With r2SCAN, we obtain for Na2Li2Zn2Se3S in Cm a formation enthalpy of -1.2 eV atom⁻¹. With HSE06, we obtain for Li4AgAu3Se4 in C2/m (remark: doubtful: it relaxed to a cell whose proportions differ from the given one's by over 8%) a formation enthalpy of -0.7 eV atom⁻¹. Calculations on Nb5V2 in R-3m with HSE06 yield a D(E) averaged from about 0.2 eV below to about 0.2 eV above E_F of 1.169 states/eV per atom. With r2SCAN, we obtain for Ca2RuN2 in I4/mmm a resistivity ρ at 300 K of 32 μΩ-cm. Calculations on Mg4Cu3In in P4/mmm with PBEsol yield a K_0 of 65 GPa. With PET-MAD-S 1.6 (machine-learned potential), we obtain for BaLu2ZnSe5 in I4/mcm a G_VRH of 32.83 GPa, a polycrystalline Young's modulus (Hill) of 84.07 GPa, an elastic constant C11 of 98.20 GPa, an elastic constant C12 of 47.36 GPa, an elastic constant C13 of 39.35 GPa and an elastic constant C33 of 127.5 GPa. Calculations on SrAs2O6 in C2/m with HSE06+BSE yield a lowest direct exciton binding energy of 0.770 eV, a lowest bright exciton energy of 3.783 eV and a refractive index at λ = 589 nm from the Bethe–Salpeter equation of 1.947. Calculations on NiAsSe in Pmn2_1 with r2SCAN+rVV10 yield a formation enthalpy of -0.3 eV atom⁻¹. With HSE06, we obtain for RbLaSSe in R3m (on the lattice of CsLaSSe) a calculated energy band gap of 3.2 eV. With PBEsol+SOC, we obtain for HfMoSe4 in C2/m a net spin moment of 0.1 Bohr magnetons per atom. Calculations on BeZnSe2 in Pmc21 with r2SCAN yield a mass per unit volume of 4.859 g cm⁻³, an average nearest-neighbour interatomic distance of 2.292 Å, a cell length a of 3.803 Å, a b lattice parameter of 6.639 Å, a unit-cell parameter c of 6.290 Å and a Se-site bond length averaged over the 4 nearest neighbours of 2.348 Å. Calculations on Ga2AsTe in R-3m with PET-MAD-S 1.6 (machine-learned potential) (remark: without LO-TO splitting) yield an ω_max(Γ) of 173 cm-1. Calculations on NaScTi2O6 in R3 with MACE-MPA-0 (machine-learned potential) yield a G_VRH of 58.27 GPa, a polycrystalline Young's modulus (Hill) of 151.2 GPa, an elastic constant C11 of 258.3 GPa, an elastic constant C12 of 108.3 GPa, an elastic constant C13 of 57.83 GPa and an elastic constant C33 of 186.3 GPa. With LDA, we obtain for Ti2Pt2S6TeSe in Cm (remark: doubtful: the gap is so narrow that the bands may be crossed or inverted) a calculated E_g^dir of 0.481 eV. With PET-OMat-S (machine-learned potential), we obtain for ZnTlAsSe in R3m (remark: without LO-TO splitting) an ω_max(Γ) of 206 cm-1. Calculations on W2TiC2Si in Cm with r2SCAN+D3(BJ) yield a formation enthalpy of 0.0 eV atom⁻¹.